When a slab cut parallel to the (110) plane of OsSbTa (slab thickness of about 13 Å, indexed in the ordered cell, Sb atoms nearest the surface replaced with Bi) is calculated with MGGAC, the electron affinity (EA) is 4.2 eV. We ran MS-PBEl on the (001) surface of Mg2C3 (Pnnm) (7.4 Å film) and found that its electron affinity (EA) is 2.2 eV. When a (100)-oriented surface of double perovskite CuO6OsSr2 (5.3 Å slab) is calculated with r²SCAN, the electron affinity (EA) is 3.9 eV. When a (11-20)-oriented surface of Ga3N2P (P3m1) (5.1 Å slab) is calculated with DFT-LDA, the electron affinity (EA) is 4.7 eV.